DFT results

We ran RPBE on As replacing N (next to 6 Hf) in Hf₂Ti₂AlN₃ (P6₃/mmc) (doped with 16.7% arsenic) and found that its density of electronic states g(E) within roughly 0.4 eV on either side of the Fermi level is 0.363 states/eV per atom. We ran r²SCAN on K₂Mg₃Ga₃ (R3m) and found that its density of electronic states g(E) within roughly 0.4 eV on either side of the Fermi level is 0.280 states/eV per atom. We ran GGA-PBE on Hf₃Ge₂ (P4/mbm) and found that its density of electronic states g(E) within roughly 0.4 eV on either side of the Fermi level is 0.630 states/eV per atom. We ran PW91 on Bi replacing Si (next to 3 Ge, 2 Si and 5 W) in W₃GeSi₅ (Fmm2) (1 of 15 replaced) and found that its density of electronic states g(E) within roughly 0.4 eV on either side of the Fermi level is 0.197 states/eV per atom. When O substituting for N in Ta2CN (Pmma) (1 in 8) is calculated with GGA-PBE, the density of electronic states g(E) within roughly 0.4 eV on either side of the Fermi level is 0.417 states/eV per atom. We ran LDA on Ga replacing Si (site 4 of 9) in Sn₅Si₉ (Cm) (1 of 27 replaced) and found that its density of electronic states g(E) within roughly 0.4 eV on either side of the Fermi level is 0.094 states/eV per atom. When KNaPbN₂ (P4̄m2) is calculated with r²SCAN, the density of electronic states g(E) within roughly 0.4 eV on either side of the Fermi level is 0.208 states/eV per atom. We ran GGA-PBE on Co substituting for Cu in hcp Cu (P63/mmc) (1 in 36) and found that its density of electronic states g(E) within roughly 0.4 eV on either side of the Fermi level is 0.344 states/eV per atom, its spin polarisation near the Fermi level is -14.87 %, its cell spin magnetic moment is 0.825 μB and its maximum local spin moment is 1.025 μB. We ran r²SCAN on Pt₄GeSi (C2/m) and found that its density of electronic states g(E) within roughly 0.4 eV on either side of the Fermi level is 0.250 states/eV per atom. We ran r²SCAN+SOC on Zn replacing Pd in La₃Pd₃As₄ (I4̄3d) (doped with 16.7% zinc) and found that its density of electronic states g(E) within roughly 0.4 eV on either side of the Fermi level is 0.624 states/eV per atom. We ran LDA (VWN) on Fe substituting for Pt in A15 Nb3Pt (Pm-3n) (25% Fe) and found that its density of electronic states g(E) within roughly 0.4 eV on either side of the Fermi level is 0.952 states/eV per atom, its cell spin magnetic moment is 0.001 μB and its maximum local spin moment is 0.001 μB. When Zn replacing In (3-fold site) in In₂CTe (R3m) (doped with 7.14% zinc) is calculated with GGA-PBE, the density of electronic states g(E) within roughly 0.4 eV on either side of the Fermi level is 0.134 states/eV per atom.